Computed values

- Al2WO6 in P-31m: r2SCAN net magnetization 0.00 μB/atom